Computed values

crystal & case & method & remark & saddle-point energy with respect to the gaseous reactant [eV] \\
\hline
Al(C2H5)3(ads) → Al(C2H5)2(ads) + C2H5(ads) on CoAl(110) (Al/Co termination, Al precoverage 14.3 nm⁻²) & 0.91 nm² cell & r2SCAN+rVV10//rev-vdW-DF2 & the same calculation in rev-vdW-DF2 missed its lab check on clean surfaces' barriers; the saddle has no imaginary mode on a rigid slab; the slab's lower magnetic state isn't used & -1.76 \\
RhCl3* dissociation to RhCl2* and Cl* on the Al/Rh-terminated RhAl(110) surface with 15.8 preadsorbed Rh atoms per nm² & 1.01 nm² cell & r2SCAN+rVV10//rev-vdW-DF2 & the same calculation in rev-vdW-DF2 missed its lab check on clean surfaces' barriers; the surface itself rearranges & -5.45 \\